formula, space group, method, remark, result
Bi2Au2Sr3, No. 12, r2SCAN+rVV10, -, volume-normalized absorption cross section of a small nanosphere in water (400–700 nm) 16 μm²/μm³; volume-normalized absorption cross section of a small nanosphere in water (700–1350 nm) 9.8 μm²/μm³
Rh2CoCr, No. 139, r²SCAN, -, average Bader volume of Cr 9.9 Å³; average Bader volume of Co 10.9 Å³; average Bader volume of Rh 15.9 Å³
Ga2Ag4Ba, No. 65, r²SCAN, -, average Bader volume of Ba 26.6 Å³; average Bader volume of Ag 21.1 Å³; average Bader volume of Ga 20.5 Å³
TmOsB4, Pbam, r²SCAN, -, reflectance dip wavelength 690 nm; dip reflectivity R_dip 37 %
(C6H12N10)Cl2, No. 2, r2SCAN+rVV10, -, formation energy per atom -0.1 eV/atom
Au3Pd4Ge, No. 139, r²SCAN, -, electric field gradient Vzz at Pd -5.01 ×10²¹ V/m²; Pd-site field-gradient asymmetry parameter 0.60; magnitude of CQ(Pd) 80.0 MHz; maximum palladium nuclear quadrupole resonance (NQR) frequency 22.6 MHz; electric field gradient Vzz at Ge -3.46 ×10²¹ V/m²; Ge-site field-gradient asymmetry parameter 0.00
Au3PtSr3, No. 12, r²SCAN, -, plasma frequency 3.35 eV; root-mean-square Fermi velocity 5.56 ×10⁵ m/s; figure of merit ρ0λ 26.2 ×10⁻¹⁶ Ω m²; smallest intraband plasma frequency 2.84 eV; highest plasma frequency ωp in any direction 4.06 eV; resistivity × MFP along the best axis 19.2 ×10⁻¹⁶ Ω m²
ReC2O2I2, No. 148, r2SCAN+rVV10, -, magnetization M 0.0 μ_B/atom
K2MgCoF6, P4/mmm, HSE, -, largest magnitude of the magnetisation integrated over one Co-centred atomic sphere 2.63 μ_B
SnAuSr, No. 12, r²SCAN, -, plasma frequency 3.85 eV; root-mean-square Fermi velocity 6.27 ×10⁵ m/s; figure of merit ρ0λ 22.3 ×10⁻¹⁶ Ω m²; smallest intraband plasma frequency 3.05 eV; highest plasma frequency ωp in any direction 4.34 eV; resistivity × MFP along the best axis 17.3 ×10⁻¹⁶ Ω m²
Ga2ZnY5, No. 140, r²SCAN, -, width of the energy range where the principal components of Re ε differ in sign 0.00 eV; average interband dielectric loss factor ε″ over the 800–2500 nm band 41
Zn3CoBa, No. 221, r²SCAN, "metallic, and in good metals electrons carry most of the heat", "B/G ratio 2.14; longitudinal sound velocity 3.98 km/s; shear sound velocity 2.14 km/s; average elastic wave velocity vm 2.39 km/s; Debye characteristic temperature 257 K; κL,min 0.60 W/(m K)"
In11Sb3O24, No. 1, HSE, -, calculated E_gap 2.6 eV
Ba2SrBi2, P-3m1, r2SCAN+rVV10, -, mean Bader charge on barium atoms 1.21 e; mean Bader charge on strontium atoms 1.37 e; mean Bader charge on bismuth atoms -1.90 e
GaCu2YSr2O7, No. 46, r²SCAN, -, maximum local spin magnetic moment μ_spin within a sphere 0.50 μ_B; average spin splitting in the highest 1 eV of occupied states 0.003 eV; average spin splitting in the lowest 1 eV of unoccupied states 0.001 eV; energy of the lowest competing magnetic order relative to the lowest altermagnetic order 0.0 meV per magnetic atom
La3NaGeS7, No. 173, r²SCAN, -, energy above the ground-state hull 0.0 meV/atom; energy of cohesion 5.02 eV/atom; ρ 4.38 g/cc